First-principles data

crystal, system, theory, remark, result
hydroxylated hexagonal La2O3(0001) with a surface OH concentration of 10.0 × 10¹⁴ cm⁻², "F atom (bonded to Mo, and to La of the surface; accepting 2 H bonds from O) of intact adsorbed MoF6, coverage = 0.83/nm2", r²SCAN ΔSCF on r²SCAN+rVV10 geometries, "its lab check passed, but had no case like this; one of several forms of this termination; the surface is metastable, as it has a lower form; a bond of the surface opens; a little less sure, as it converged slowly", "F 1s core-level binding energy (CLBE, from the surface's pre-adsorption vacuum level, aligned to one measured peak) 688.31 eV"
"Si(100)(2×1) with 0.5 ML NH2 and 0.5 ML H paired on each dimer, with NH2 confined to one side of the row", "F atom (in C5H2F6O2; bonded to C; one of 6 alike) of reacted hexafluoroacetylacetone (enol) (inserted into a surface Si-Si bond), coverage = 0.85/nm2", PBEsol ΔSCF on r²SCAN+rVV10 geometries, "its lab check passed, but had no case like this; other products may be lower", "F 1s core-level binding energy (CLBE, from the surface's pre-adsorption vacuum level, aligned to one measured peak) 692.14 eV"
"fluorinated w-ZnO(10-10), 11.9 F nm⁻²", "surface F atom (bonded to Zn, and to Mo of the adsorbate; 0.1 Å below the adsorbate-free surface's top heavy atom) beside intact adsorbed MoO2Cl2, coverage = 0.75/nm2", PBEsol ΔSCF on r²SCAN+rVV10 geometries, "its lab check passed, but had no case like this; the surface is metastable, as it has a lower form; partly dissociated, with a bond stretched by over 18%; at best metastable, as a reacted form is lower; a bond of the surface opens", "F 1s core-level binding energy (CLBE, from the surface's pre-adsorption vacuum level, aligned to one measured peak) 691.26 eV"
pristine W(110), "F atom (in F4W; bonded to W, and to W of the surface; F-W 1.98 Å, F-surface W 2.27 Å; one of 2 alike) of the adsorbed product of the step WF5* → WF4* + F* (earlier: WF6 dissociates at its bond to F), coverage = 0.88/nm2", PBEsol ΔSCF on r²SCAN+rVV10 geometries, "its lab check passed, but had no case like this; the product may have lower forms", F 1s core-level binding energy relative to EF (calibrated against one experimental peak) 684.97 eV
Ru(0001) with a quarter monolayer of atomic oxygen adsorbed at hcp hollows in a (2×2) arrangement, "F atom (bonded to C; one of 3 alike) of intact adsorbed CF3, coverage = 0.99/nm2", r²SCAN ΔSCF on r²SCAN+rVV10 geometries, "its lab check passed, but had no case like this", F 1s core-level binding energy relative to EF (calibrated against one experimental peak) 685.55 eV
amorphous HfO2/amorphous InGaZnO4 heterostructure, "added F atom (bonded to 1 In at 2.11 Å, 1 Zn at 2.13 Å and 1 Hf at 2.72 Å; 0.9 Å into the amorphous InGaZnO4 from the interface) at an O vacancy with added F (charge +1; 0.9 Å into the amorphous InGaZnO4 from the interface) in a stack", r²SCAN ΔSCF on HSE06 geometries, atoms' shifts narrowly missed their lab check; one small model of the interface; includes a wider rearrangement of the stack, F 1s core level to amorphous InGaZnO4 VBM energy separation (calibrated to one measured peak) 682.34 eV
amorphous Al2O3/amorphous In3GaZn2O8 heterostructure, added F atom (bonded to 1 Al at 1.80 Å and 1 In at 2.12 Å with an angle of 128°; 0.8 Å into the amorphous In3GaZn2O8 from the interface) at an O vacancy with added 2 F (charge 0; 0.7 Å into the amorphous In3GaZn2O8 from the interface) in a stack, PBEsol ΔSCF on HSE06 geometries, atoms' shifts narrowly missed their lab check; one small model of the interface, F 1s core level to amorphous In3GaZn2O8 VBM energy separation (calibrated to one measured peak) 683.77 eV
clean m-ZrO2(-111), "F atom (in F4W; bonded to W, and to Zr of the surface; F-W 2.18 Å, F-surface Zr 2.10 Å) of the adsorbed product of the step WF5* → WF4* + F* (earlier: WF6 dissociates at its bond to F), coverage = 0.75/nm2", r²SCAN ΔSCF on r²SCAN+rVV10 geometries, "its lab check passed, but had no case like this; the product may have lower forms", "F 1s core-level binding energy (CLBE, from the surface's pre-adsorption vacuum level, aligned to one measured peak) 689.78 eV"